DFT results

[DD-PBE0] nitrogen substituting for oxygen in amorphous InGaZnO4, at an O site originally bonded to In at 2.05 Å, In at 2.06 Å, In at 2.12 Å, Fermi level at the conduction band minimum, against ½N2 and ½O2 (remark: a learned potential made the glass; not checked against measurements, and a related check on crystals missed; one site in one model): formation energy (charge -1) = 3.66 eV
[optB88-vdW//rev-vdW-DF2] C2H5* on Ni/Si-terminated NiSi(111) (remark: the same calculation in rev-vdW-DF2 missed its lab check): formation energy (against CH4(g) and H2(g)) = 0.12 eV